Computed values

VWIn (P3m1) | DFT-r2SCAN | density of states within about 0.2 eV of the Fermi level: 0.259 states/eV per atom | mean Fermi velocity: 4.958 10⁵ m/s
ErFeC2 (Amm2) | DFT-PBEsol | density of states within about 0.2 eV of the Fermi level: 2.199 states/eV per atom | mean Fermi velocity: 0.701 10⁵ m/s | spin polarisation near the Fermi level: -69.51 % | largest spin moment on one atom: 2.601 μB